DFT results

We ran PBEsol on HSE06+D3(BJ) geometries on an O dangling bond (backed by two Hf) with Cl in place of the O (charge 0; 0.9 Å into the amorphous HfO2 from the interface; nearest its centre are Cl at 0.0 Å, Hf at 2.5 Å and Hf at 2.6 Å) in a stack of a-HfO2 on monolayer WSe2 (remark: atoms' shifts narrowly missed their lab check; one small model of the interface) and found that its defect-induced initial-state Se 3d core-level shift for one atom 3.3 Å from the defect center is -0.04 eV, its defect-induced initial-state O 1s core-level shift for one atom 3.3 Å from the defect center is -0.01 eV, its defect-induced initial-state Se 3d core-level shift for one atom 3.5 Å from the defect center is -0.05 eV, its average initial-state O 1s BE shift due to the defect for 2 atoms 3.6 Å from its center is 0.02 eV, its defect-induced initial-state O 1s core-level shift for one atom 3.7 Å from the defect center is 0.01 eV and its defect-induced initial-state O 1s core-level shift for one atom 3.8 Å from the defect center is 0.04 eV.